- RuAl [Pm3̄m, No. 221], Cr diffusing by the vacancy mechanism, replacing ruthenium, with a ruthenium-site vacancy as its partner: RPBE on r²SCAN geometries (remark: the same calculation in r2SCAN missed its lab check; an upper bound) activation energy of diffusion at a fixed vacancy concentration 2.00 eV
- TiAl₃ [I4/mmm, No. 139], K diffusing by the vacancy mechanism, replacing aluminum, with an aluminum-site vacancy as its partner: PBEsol on r²SCAN geometries (remark: the same calculation in r2SCAN missed its lab check) activation energy of diffusion at a fixed vacancy concentration 0.79 eV
- TaN [P6̄2m, No. 189], Si diffusing by the vacancy mechanism, replacing tantalum, with a tantalum-site vacancy as its partner: r2SCAN (remark: this method missed its lab check; may not be converged with the cell's size) activation energy of diffusion at a fixed vacancy concentration 4.22 eV
- RuSi [Pm3̄m, No. 221], Y diffusing by the vacancy mechanism, replacing silicon, with a silicon-site vacancy as its partner: optB86b-vdW on r²SCAN geometries (remark: the same calculation in r2SCAN missed its lab check) activation energy of diffusion at a fixed vacancy concentration 2.39 eV
- NbSi2 [P6222], Fe migration by the vacancy mechanism, on Nb's site, paired with a vacancy of Nb: optB86b-vdW on r²SCAN geometries (remark: the same calculation in r2SCAN missed its lab check; an upper bound) activation energy of diffusion at a fixed vacancy concentration 4.39 eV
- Ru₂Al₃ [I4/mmm, No. 139], Be diffusing by the vacancy mechanism, replacing aluminum, with an aluminum-site vacancy as its partner: RPBE on r²SCAN geometries (remark: the same calculation in r2SCAN missed its lab check) activation energy of diffusion at a fixed vacancy concentration 0.88 eV
- TaB2 [P6/mmm], Cr migration by the vacancy mechanism, on Ta's site, paired with a vacancy of Ta: r2SCAN (remark: this method missed its lab check; the ideal crystal is unstable in this method) activation energy of diffusion at a fixed vacancy concentration 5.50 eV
- MoC [P-6m2], Pt migration by the vacancy mechanism, on Mo's site, paired with a vacancy of Mo: PBEsol on r²SCAN geometries (remark: the same calculation in r2SCAN missed its lab check) activation energy of diffusion at a fixed vacancy concentration 2.80 eV
- Nb₂N [P3̄1m, No. 162], Ca diffusing by the vacancy mechanism, replacing niobium, with a niobium-site vacancy as its partner: RPBE on r²SCAN geometries (remark: the same calculation in r2SCAN missed its lab check) activation energy of diffusion at a fixed vacancy concentration 3.06 eV
- HfC [Fm3̄m, No. 225], Au diffusing by the vacancy mechanism, replacing carbon, with a carbon-site vacancy as its partner: PBEsol on r²SCAN geometries (remark: the same calculation in r2SCAN missed its lab check) activation energy of diffusion at a fixed vacancy concentration 3.62 eV
- MoP [P6̄m2, No. 187], Mg diffusing by the vacancy mechanism, replacing molybdenum, with a molybdenum-site vacancy as its partner: r2SCAN (remark: this method missed its lab check; a structure wasn't relaxed in its final electronic state; a saddle isn't fully relaxed) activation energy of diffusion at a fixed vacancy concentration 3.72 eV
- IrO₂ [P4₂/mnm, No. 136], Cr diffusing by the vacancy mechanism, replacing iridium, with an iridium-site vacancy as its partner: RPBE on r²SCAN geometries (remark: the same calculation in r2SCAN missed its lab check) activation energy of diffusion at a fixed vacancy concentration 3.90 eV
- NbB₂ [P6/mmm, No. 191], In diffusing by the vacancy mechanism, replacing niobium, with a niobium-site vacancy as its partner: optB86b-vdW on r²SCAN geometries (remark: the same calculation in r2SCAN missed its lab check) activation energy of diffusion at a fixed vacancy concentration 5.34 eV
- WC [P-6m2], Pt migration by the vacancy mechanism, on W's site, paired with a vacancy of W: r2SCAN (remark: this method missed its lab check) activation energy of diffusion at a fixed vacancy concentration 3.15 eV
- RuTi [Pm-3m], Be migration by the vacancy mechanism, on Ti's site, paired with a vacancy of Ti: optB86b-vdW on r²SCAN geometries (remark: the same calculation in r2SCAN missed its lab check; may not be converged with the cell's size; an upper bound) activation energy of diffusion at a fixed vacancy concentration 3.06 eV
- HfB2 [P6/mmm], Sc migration by the vacancy mechanism, on Hf's site, paired with a vacancy of Hf: PBEsol on r²SCAN geometries (remark: the same calculation in r2SCAN missed its lab check; may not be converged with the cell's size) activation energy of diffusion at a fixed vacancy concentration 6.75 eV
- Mo2C [Pbcn], Ga migration by the vacancy mechanism, on Mo's site, paired with a vacancy of Mo, axes a < c < b: RPBE on r²SCAN geometries (remark: the same calculation in r2SCAN missed its lab check) activation energy of diffusion at a fixed vacancy concentration 2.45 eV